Compound	Space group	Case	Functional	Remark	Result	lab value
Ag2CdSiS3Te	Pc	-	r2SCAN	-	atomic volume 24.8 A^3/atom	-
NpSe₂	P4/nmm, tetragonal	-	HSE06	-	calculated E_gap 0.00 eV	-
Sc₄Mn₄PbSi₃	I4mm, tetragonal	FM spin arrangement	optB88-vdW	-	average DOS within approximately ±0.4 eV of the Fermi level 0.811 states/eV per atom; spin polarisation in the vicinity of the Fermi level -13.56 %; largest local magnetic moment (spin contribution) 2.041 μ_B	-
RuPt2CoGe2	P-6m2	-	MS1	-	average DOS within approximately ±0.2 eV of the Fermi level 0.780 states/eV per atom	-
W2CoPt2Ni	P4mm	-	PBEsol	without LO-TO splitting	highest-frequency Γ mode without LO–TO splitting 240 cm-1	-
CoNi₄Si₁₀	C2/m, monoclinic	-3% uniaxial strain parallel to [001]	PBEsol	-	atomic volume 12.6 A^3/atom	-
C₁₀H₆As₄O₄	Fmmm, orthorhombic	under biaxial strain of +2.4% in the (001) plane	rev-vdW-DF2	-	average DOS within approximately ±0.4 eV of the Fermi level 0.058 states/eV per atom	-
Sn5Ge3O8	I4mm	-	TM	doubtful: it includes the strain energy of another functional's geometry	formation energy -1.31 eV/atom	-
ZnPbSn2O6	R3	-	revTPSS	-	calculated E_gap 0.98 eV	-
BaAs₂O₆	C2/c, monoclinic	-1.5% uniaxial strain parallel to [001]	SevenNet-0+D3(BJ) (machine-learned potential)	-	strain energy per atom 1.150 meV per atom; σ_uniaxial (tensile > 0) -1.746 GPa	-
Pb₂HfNbSe₆	P4/mmm, tetragonal	-	vdW-DF	-	average DOS within approximately ±0.2 eV of the Fermi level 0.458 states/eV per atom	-
Al5InP2As4	P3m1	+2% uniaxial strain along [1-100]	PBEsol	-	atomic volume 23.1 A^3/atom	-
TaFeGa₅	P4/mmm, tetragonal	under biaxial strain of -0.75% in the (001) plane	r2SCAN	doubtful: the k-mesh, or the interpolation on it, may be too coarse	average DOS within approximately ±0.2 eV of the Fermi level 0.445 states/eV per atom	-
Ta₇Cr	I4/mmm, tetragonal	-	optB86b-vdW	-	average DOS within approximately ±0.2 eV of the Fermi level 1.264 states/eV per atom	-
Hf₆Bi₂P	P6̄2m, hexagonal	-	HSE06	-	average DOS within approximately ±0.2 eV of the Fermi level 0.461 states/eV per atom	-
CrB-type VB	-	-	SCAN+rVV10	-	calculated E_gap 0.00 eV	band gap = 0 eV (metallic, no gap)
Hf2V3Rh	R-3m	-0.5% biaxial strain in the (0001) plane	PET-OMAD-S (machine-learned potential)	-	strain energy per atom 0.571 meV per atom; mean in-plane stress σ_∥ (positive = tensile) -1.173 GPa	-
Ag₅CoAl₄	P4/mmm, tetragonal	constrained to the Ir₅CoAl₄ lattice	r2SCAN	doubtful: the cell isn't fully relaxed	calculated E_gap 0.00 eV	-
Sc5Ag4Cd	P4/mmm	-	r2SCAN	doubtful: the average over energy may be far from the value at the Fermi level itself, and can even change the other way	average DOS within approximately ±0.2 eV of the Fermi level 0.759 states/eV per atom	-
C30H16N9	P-1	at 2 GPa	r2SCAN	-	largest local magnetic moment (spin contribution) 0.074 μ_B	-
FeCoPt2	Pmmm	-	PBEsol	-	average DOS within approximately ±0.2 eV of the Fermi level 1.025 states/eV per atom; mean Fermi speed 3.056 10⁵ m/s; spin polarisation in the vicinity of the Fermi level -60.10 %; largest local magnetic moment (spin contribution) 2.918 μ_B	-
AgCuCoSn	Pmmm, orthorhombic	strained +1.5% in shear between [010] and [100]	optB88-vdW	-	lowest zone-center optical phonon frequency (negative if imaginary) 53.55 cm-1	-
C₂HgN₂O₂	C2/m, monoclinic	-	r2SCAN+D4	-	atomic volume 14.7 A^3/atom	-
Na₃VTe₄	R3m, rhombohedral	-	r2SCAN	-	C13 18.78 GPa; C33 20.55 GPa; C44 5.92 GPa; Poisson's ratio (Voigt–Reuss–Hill average) 0.435; longitudinal wave velocity of the polycrystalline aggregate 2.324 km s⁻¹; polycrystalline transverse sound velocity 0.789 km s⁻¹	-
Dy₃Ag₃Si₂Ge	P6̄2m, hexagonal	-	PET-OMat-S (machine-learned potential)	without LO-TO splitting	highest-frequency Γ mode without LO–TO splitting 279 cm-1	-
KMgSbBr2Cl4	C2	-	r2SCAN+rVV10	-	reciprocal of the direction-averaged inverse hole effective mass 2.272 mₑ	-
Ti2CrCN2	Fmm2	at 4 GPa	HSE06	-	average DOS within approximately ±0.4 eV of the Fermi level 0.184 states/eV per atom; largest local magnetic moment (spin contribution) 2.397 μ_B	-
Ca₂OsBiO₆	R3̄, rhombohedral	under biaxial strain of -1% in the (0001) plane	HSE06	-	absorption edge at α = 10 μm⁻¹ 2.607 eV; reflectivity at 589 nm 20.46 %; optical constant n at 589 nm 2.651; imaginary refractive index (589 nm) 0.057; optical constant n at 193 nm 2.271; imaginary refractive index (193 nm) 0.981	-
Ta2Cr3	I4/mmm	-	SevenNet-0 (machine-learned potential)	-	bulk modulus 228 GPa	-
ordered Hf₀.₇₅Zr₀.₂₅O₂	R3̄m, rhombohedral	-	PBEsol	-	atomic volume 10.6 A^3/atom	-
SrPbCu4O6	C2/m	-4.5% uniaxial strain along [100], other dimensions held	PBEsol	-	strain energy per atom 27.45 meV per atom; σ_uniaxial (tensile > 0) -15.41 GPa	-
YZrSbO6	P312	-	PBEsol+SOC	doubtful	reciprocal of the direction-averaged inverse hole effective mass 2.680 mₑ	-